First-principles data

Compound; System; Theory; Remark; Integrated s spin density within the atom's PAW sphere [electrons]; p contribution to the atom's net spin in its projector augmented-wave (PAW) sphere [electrons]; d component of the site-projected spin magnetisation (PAW sphere) [electrons]
a-InGaZnO4; "Ga atom (neighbours O at 1.83, 1.87, 1.88 and 1.88 Å; nearest metal Ga at 2.92 Å; 4.43 Å from the defect) at an O vacancy (charge +1; the missing O was bonded to 2 In and 1 Zn; nearest metals In at 1.9 Å, In at 1.9 Å, Zn at 2.9 Å, Zn at 3.4 Å and Ga at 3.6 Å)"; DFT (r2SCAN); "a learned potential made the glass; this form is never the stable one in HSE06"; 0.001; 0.002; 0.002